Computed values

At the HSE06 on r²SCAN geometries level, an In atom (bonded to 5 O; to 4 O without the defect; 2.68 Å from the defect) at interstitial H (charge -1; as a hydroxyl; nearest metals In at 2.6 Å, Zn at 2.6 Å, Ga at 2.7 Å, In at 2.7 Å and In at 2.7 Å) in amorphous InGaZnO4 (remark: such values missed their lab check, which had only other elements; a learned potential made the glass; metals trap two of the electrons, and in HSE06 such forms are almost never as stable as charge +1; the sign means little, as η is near 1) shows a C_Q(¹¹⁵In) of 245 MHz. At the ωB97M-V//r²SCAN+rVV10 level, the etch step (*N)SiF3 + HF(g) + NH3(g) → *NH + NH3(g) + SiF4(g) (HF breaking the last Si-N back bond, with NH3 as the proton's relay; once the site has reacted with 2 HF; the site also has a dative bond) on β-Si3N4(0001) terminated with 6.0 NH2/nm² and 6.0 NH/nm² (1.50 nm² slab cell) (remark: not checked against measurements; the reference surface relaxed to a lower form) shows a total adsorption energy of both molecules before reaction, negative if bound of -1.16 eV, a ΔE_rxn (separated reactants → separated products) of -0.51 eV, a reaction energy before product desorption, relative to the separated reactants of -1.87 eV and an energy to desorb both gaseous products of 1.36 eV.